Simulation summary

When BiInPd4Y4 (P4/m, no. 83) is calculated with PET-OMAD-S (machine-learned potential), the lowest optical phonon at the zone centre (negative if imaginary) is 57.89 cm⁻¹.
We ran r2SCAN+rVV10 on GaInS2 (R3m, no. 160) (on the lattice of InGaSe2) and found that its lowest optical phonon at the zone centre (negative if imaginary) is 52.20 cm⁻¹.
We ran PET-OMat-S (machine-learned potential) on Sn6S3Se2Te (P2/m, no. 10) and found that its lowest optical phonon at the zone centre (negative if imaginary) is -93.10 cm⁻¹.
We ran Stillinger-Weber (force field) on zinc telluride (P63mc, no. 186) and found that its lowest optical phonon at the zone centre (negative if imaginary) is 39.88 cm⁻¹.
We ran r2SCAN meta-GGA on Be2CaAs2 (P-3m1, no. 164) (+2% uniaxial strain along [0001]) and found that its lowest optical phonon at the zone centre (negative if imaginary) is 90.93 cm⁻¹.
When Li2BiAsF12 (P-1) is calculated with SevenNet-l3i5 (machine-learned potential), the lowest optical phonon at the zone centre (negative if imaginary) is 53.17 cm⁻¹.
We ran DFT (PBE) on tantalum pentoxide (Cmmm, no. 65) (+2.25% biaxial strain in the (001) plane, other dimensions held) and found that its lowest optical phonon at the zone centre (negative if imaginary) is -90.82 cm⁻¹, its mean electronic relative permittivity is 5.507 and its long-wavelength refractive index (mean over directions) is 2.347. As measured, unstrained Ta2O5 (phase not stated) has an electronic permittivity of 4.84 (from refractive index squared) and a refractive index of 2.28 (at 400 nm).
We ran DFT (PBE) on K8SeO3 (Pm-3m, no. 221) and found that its lowest optical phonon at the zone centre (negative if imaginary) is -49.27 cm⁻¹, its mean electronic relative permittivity is 3.321, its long-wavelength refractive index (mean over directions) is 1.822 and its birefringence (extraordinary less ordinary index) is 0.000.